Simulation summary

FeICl2 (space group C2); PBE; site magnetic moment (max.): 3.41 Bohr magnetons; spontaneous magnetization: 0.00 T; E(lowest non-FM order) − E(FM): -114 meV per magnetic atom
MnCuKS2 (space group Imma); PBE; site magnetic moment (max.): 3.30 Bohr magnetons; spontaneous magnetization: 0.00 T; E(lowest non-FM order) − E(FM): -547 meV per magnetic atom
Y2GdAs2 (space group R-3m); r2SCAN; site magnetic moment (max.): 7.07 Bohr magnetons; spontaneous magnetization: 0.00 T; absolute spin polarisation at the Fermi level: 0.0 %; E(lowest non-FM order) − E(FM): -43 meV per magnetic atom
CoMn2Si (space group Pnma); r2SCAN+rVV10; site magnetic moment (max.): 3.06 Bohr magnetons; spontaneous magnetization: 0.00 T; absolute spin polarisation at the Fermi level: 0.0 %; E(lowest non-FM order) − E(FM): -27 meV per magnetic atom
FeCo2Sb (space group Fm-3m); r2SCAN; site magnetic moment (max.): 3.17 Bohr magnetons; spontaneous magnetization: 1.37 T; absolute spin polarisation at the Fermi level: 80 %; E(lowest non-FM order) − E(FM): 68 meV per magnetic atom
IrVSb (space group F-43m); r2SCAN; site magnetic moment (max.): 1.52 Bohr magnetons; spontaneous magnetization: 0.00 T; absolute spin polarisation at the Fermi level: 0.0 %; E(lowest non-FM order) − E(FM): -41.7 meV per magnetic atom
ZnMg2Gd6 (space group Immm); PBE; site magnetic moment (max.): 7.26 Bohr magnetons; spontaneous magnetization: 0.00 T; absolute spin polarisation at the Fermi level: 0.0 %; E(lowest non-FM order) − E(FM): -6 meV per magnetic atom
CdMn3O4 (space group Pm-3m); r2SCAN+U; site magnetic moment (max.): 4.30 Bohr magnetons; spontaneous magnetization: 0.00 T; E(lowest non-FM order) − E(FM): -45 meV per magnetic atom